DFT results

Task: estimate the HSE06 hybrid DFT result for LuSiO [No. 166] (applied [11-20]–[1-100] shear of +2.25%).
Answer: computed bandgap energy 1.17 eV

Task: estimate the HSE06 hybrid DFT result for Sc2Pb3Ge [No. 6].
Answer: computed bandgap energy 0.00 eV

Task: estimate the DFT-LDA result for GeC [No. 156].
Answer: computed bandgap energy 1.90 eV

Q: What does DFT (PBEsol) give for KHf3O2 [Immm]?
A: The computed bandgap energy is 0.00 eV.

Task: estimate the r2SCAN meta-GGA result for BiF3 [P63/mmc].
Answer: computed bandgap energy 5.87 eV

Q: What does HISS give for ZrGa [No. 63] (lattice parameters set to ZrSi values)?
A: The computed bandgap energy is 0.00 eV.

Task: estimate the DFT (PBEsol) result for MnPd3Ag4 [No. 71] (moments aligned ferromagnetically).
Answer: computed bandgap energy 0.00 eV

Q: What does HSE06 hybrid DFT give for WCu6Al5 [Cmmm]?
A: The computed bandgap energy is 0.00 eV.

Task: estimate the HSE06 hybrid DFT result for Ba2RuFeO6 [No. 225] ([111] axis strained uniaxially by +0.75%).
Answer: computed bandgap energy 1.38 eV

Q: What does HSEsol give for HfTe2 [No. 186]?
A: The computed bandgap energy is 0.00 eV.

Q: What does HSE06+D3(BJ) give for C15H26O3S [P1] (at 0.5 GPa)?
A: The computed bandgap energy is 5.74 eV.

Task: estimate the DFT (PBEsol) result for Sr2Ca2AsBiO [No. 107] (lattice parameters set to Sr2Ca2SbBiO values).
Answer: computed bandgap energy 0.91 eV

Task: estimate the HSE06 hybrid DFT result for Y2NiPdAs2 [No. 26] ([010] axis strained uniaxially by +0.8%).
Answer: computed bandgap energy 0.00 eV

Task: estimate the HSE06 hybrid DFT result for antiperovskite Ca3SnO [No. 221] ([111] axis strained uniaxially by -1.5%) (remark: doubtful).
Answer: computed bandgap energy 0.42 eV

Q: What does HSE06 hybrid DFT give for Zr4B3C [No. 221]?
A: The computed bandgap energy is 0.00 eV.

Q: What does HSE06 hybrid DFT give for Mn2Zr2CSi2 [I4/mmm]?
A: The computed bandgap energy is 0.00 eV.